N_O near the a-Al2O3/a-InGa3Zn2O8 interface, 0.2 Å into the amorphous InGa3Zn2O8 from interface 1, at a site bonded to 1 Al + 1 Ga + 1 Zn by TASK (remark: one site in one model; one charge is only metastable; the glass itself may hold the carrier; a nearby site is lower; a lower state of another sort isn't counted; includes a wider rearrangement of the stack; not converged with the cell's size; an unsure charge correction; its depth differs with its charge; the same calculation in HSE06 missed its lab check) => thermodynamic charge-state transition energy (+5/+4) measured from the valence band top of amorphous InGa3Zn2O8 -0.37 eV
Sn_Ga near the a-HfO2/a-InGa3Zn2O8 interface, 0.4 Å into the amorphous InGa3Zn2O8 from interface 2, at a site bonded to 4 O by HSE06 (remark: one site in one model; one charge is only metastable; the glass itself may hold the carrier; this method missed its lab check) => thermodynamic charge-state transition energy (+1/0) measured from the valence band top of amorphous InGa3Zn2O8 3.38 eV, depth of the (+1/0) defect level below the conduction band edge of amorphous InGa3Zn2O8 -0.52 eV, thermodynamic charge-state transition energy (+1/0) measured from the valence band top of amorphous HfO2 3.31 eV, depth of the (+1/0) defect level below the conduction band edge of amorphous HfO2 2.25 eV